formula, space group, case, theory, remark, result
Ir2Ba2N3F3, Fmm2, -, SevenNet-l3i5 (machine-learned potential), doubtful: it relaxed to a cell whose proportions differ from the given one's by over 8%; without LO-TO splitting, highest-frequency Γ mode without LO–TO splitting 1204 cm-1
ordered Ta0.5Nb0.5Ru, P4/mmm, -, GGA-PBEsol, -, cell parameter a 4.284 Å; c 3.372 Å; theoretical density 12.77 g/cm3; average nearest-neighbour interatomic distance 2.726 Å
tetragonal BaTiO3, P4mm, "+1% biaxial strain in the (001) plane, other dimensions held", rigid-ion Morse (force field), doubtful, strain energy per atom 2.767 meV per atom; average of the two in-plane principal stresses (tension taken as positive) 3.363 GPa
BeZrSi, P6_3/mmc, -, GGA-PBEsol, without LO-TO splitting, highest-frequency Γ mode without LO–TO splitting 676 cm-1
ordered Sn0.5Ge0.5O2, I4_1md, -, GGA-PBEsol, -, average electron effective mass 0.19 m0
SnZrBa2O6, P4/mmm, -, GGA-PBEsol, -, average electron effective mass 0.38 m0
ordered AlAs0.75Sb0.25, Pmm2, -1.6% (100) biaxial strain, GGA-PBE, -, lowest zone-centre optic mode frequency (negative when imaginary) 66.15 cm-1
Al5GaAs6, Cm, -, HSE06@PBE, -, computed direct band gap 2.220 eV
AlFe3, Fm-3m, pressurized to 10 GPa, r²SCAN, doubtful, lowest zone-centre optic mode frequency (negative when imaginary) 206.1 cm-1
Mg3Pd5, Pbam, in the unit cell of Pd5In3, GGA-PBE, -, density of states N(E) averaged over approximately EF ± 0.4 eV 0.376 states/eV per atom
VSr2GaO6, P4/mmm, in the unit cell of ScSr2VO6, GGA-PBE, -, density of states N(E) averaged over approximately EF ± 0.2 eV 0.097 states/eV per atom
Au2CsCl3, Cmcm, -, PET-OMat-S (machine-learned potential), -, V/N 33.7 Å³ per atom